When an isolated system of one neutral fluorine atom and one neutral technetium atom (most stable electronic state found, E = 0 for the dissociated atoms) is calculated with scalar-relativistic CCSD(T) (remark: not checked against measurements), the interatomic potential at 1.3 Å is 7.300 eV, the interatomic potential at 1.4 Å is 2.539 eV and the interatomic potential at 1.5 Å is -0.731 eV.